DFT results

GaN (P63mc), interstitial O at the threading screw (c-type) dislocation, Burgers vector [0001], line along [0001], lowest core structure found, one defect per 10.4 Å of line; r²SCAN; nearest-neighbor distance of O in bulk, q = 0 1.46 angstrom; q_Löwdin(O), bulk, defect charge 0 -0.46 e; defect-induced volume change upon relaxation in the bulk, charge 0 10.5 Å3
interstitial O near the Si(111)/SiO2 interface, 0.5 Å within the Si at interface 2, 2 Si bonding partners in the 0 state and 2 Si in the -2 state, EF = VBM(Si), O2 molecule as reference; HISS (remark: one site in one model; its depth differs with its charge; not checked against measurements); formation energy (q = -2) 2.63 eV
ZrCl4 at the OH-terminated Si(111) surface, one OH per topmost Si, coverage 0.87 per nm², reacted: split into ZrCl3 (on O) and Cl (unbound), 1 Zr-Cl bond opened; HSE06-D3//r2SCAN+rVV10 (remark: not checked against measurements; an idealized termination; other products may be lower); reactive adsorption energy from the gas (negative if exothermic) -1.62 eV
m-HfO2, Lu_Hf–Sn_Hf, charge state -1; r²SCAN (remark: such values missed their lab check); initial-state O 1s core-level binding energy shift relative to the pristine crystal for an atom 4.2 Å from the defect center -0.42 eV
In–N bond cleavage in InCl2(H2O)-NHIn(OH)2(H2O) (a cluster model of InN) by F⁻ in aqueous solution, 3 additional explicit waters, etchant concentration 1 mol/L, via initial coordination of the entering group to the metal; LC-ωPBE-D3(BJ)/SMD//B3LYP-D4 (remark: this method missed its lab check; the change with temperature is unreliable; the metal has fewer neighbors than in many solids, so may react far more easily than its film; the metal may hold too few waters; ωB97M-V's barriers on metals are below measured ones; forms with a further bridge, which can be much lower, were left out); log10(k_Eyring/s⁻¹) per bond at 80 °C with 1 mol/L etchant 1.9
MoSi2 (I4/mmm), freestanding 1.13 nm thick membrane with (110) surface orientation, made, 5 atomic layers thick, top surface covered by an ordered chlorine overlayer at 5.6 atoms nm⁻²; r²SCAN (remark: this method missed its lab check on elements' work functions); average work function of the top and bottom surfaces 5.14 eV
HfB2 (P6/mmm), Mo_i; RPBE on r2SCAN geometries (remark: not checked against measurements; may not be converged with the cell's size; it pushes an atom of B off its site); solution energy of Mo relative to bulk Mo 12.44 eV
the first transition state in the aqueous cleavage of the Zr-O bond of Zr(OH)3-OZr(OH)3 (a cluster model of ZrO2) by H3PO4, 6 further explicit waters, etchant at 1 mol/L, a path on which the metal first binds the new group; at this point: Zr-O forms; B3LYP-D4/C-PCM; Zr(central)–O(leaving) bond length 2.116 angstrom; magnitude of the imaginary wavenumber 82 cm-1; internuclear distance of the nascent Zr–O bond 2.957 angstrom; forming bond–leaving group bond angle 74 deg
Ru(0001), with a full layer of H in fcc hollows, C atom (in a molecule with no bond to the surface; bonded to H, 2 C and Ru; one of 8 alike) of intact adsorbed Ru(EtCp)2, coverage 0.99 per nm²; PBEsol ΔSCF on r2SCAN+rVV10 geometries (remark: its lab check passed, but had no case like this; the hole is probably overscreened in this small cell); C 1s core-level binding energy relative to EF (calibrated against one experimental peak) 284.42 eV
R3m InGaZnO4 with 6.25% of the O atoms replaced by Br (3.1×10²¹ cm⁻³), Ga–Zn layer-segregated crystal, periodically repeated neutral dopant, 3m-symmetric site next to 1 Ga and 3 Zn, fixed undoped r2SCAN cell, no spin–orbit coupling; LAK on r2SCAN geometries (remark: the same calculation in HSE06 missed its lab check; the structure may be peculiar to so small a cell); increase in the optical gap ΔEg,opt (undoped host, rigid bands, equal electron density) 1.960 eV; optical mass for the same number of electrons added to the frozen bands of the undoped host 0.646 m₀; unscreened plasma frequency ħω_p (rigid-band model of the undoped host, same electron density) 2.56 eV
wurtzite AlN, Y_Al–Zr_Al, charge -1, spin 1, about Cs symmetry, nucleus: Zr with 5 N at 2.10 to 2.79 Å, part of the defect and with the most spin; r2SCAN on HSE06 geometries (remark: hardly checked against measurements for such a metal; sensitive to the k-mesh; much of the isotropic part may be the PAW potential's error; the isotropic part is numerically unsure by about 3 MHz; the orbital term is left out, and may be large; the isotropic part lacks core polarization; in a test radical the isotropic part was over 25% off the all-electron value); a_iso(⁹¹Zr) -10.4 MHz
antipolar orthorhombic (Pbca) HfO2 with Ba on 3.12% of the cation sites and Mo on 3.12% of the cation sites, stress-free, one quasi-random Hf30BaMoO64 cell; r²SCAN (remark: not checked against measurements); energy above the polar orthorhombic phase (Pca2_1) -17.0 meV per formula unit
alpha-quartz SiO2 (P3221), Ge on Si's site next to interstitial Li, charge +1, atom: O with 1 Si at 1.64 Å, 1 Ge at 1.77 Å and 1 Li at 1.93 Å, 1.8 Å from the defect; HSE06 ΔSCF on r2SCAN geometries (remark: such values missed their lab check); ΔBE(O 1s) vs. defect-free bulk 1.27 eV
Al2SiO5/GaN(0001) interface with a nearby oxygen vacancy, 1.1 Å into the amorphous Al2SiO5 from interface 2, the N face, (000-1), of GaN against Al2SiO5, total charge 0, reaction: among the atoms of the O vacancy + H2, a step that breaks Al-Si and H-H and forms Al-H, Al-H, Al-H, O-Si and Si-H; r2SCAN+rVV10 (remark: one path at one site in one model; not checked against measurements); reaction energy -0.19 eV
Rh (Fm-3m), cleavage through a sheet of Zn on Rh sites in the (111) plane, 4.0 Zn per nm² or 1 per 4 primitive cells of the plane, neutral cell, cut between atomic planes 2.19 Å apart; r²SCAN (remark: not checked against measurements; r2SCAN probably overstates the clean faces' magnetism); change in rigid work of separation per Zn atom relative to the pure crystal -0.34 eV; theoretical cohesive strength for rigid-block separation 32.7 GPa; relative change in cohesive strength (peak traction) vs. the pure crystal -5.4 %
adsorbate-free Mo(110) surface, ordered monolayer of the carboxylic acid C11H5F17O2 (R-COOH → RCOO* + ½ H2, R = 1H,1H,2H,2H-perfluorodecyl); r2SCAN+rVV10 on rev-vdW-DF2 geometries (remark: not checked against measurements; a small difference, which magnifies errors; at one density or more, a carboxylate has bent over, and binds through its carbon too); ΔE per added molecule (2.86 → 3.58 molecules/nm², ΔE < 0 favorable) -3.0 eV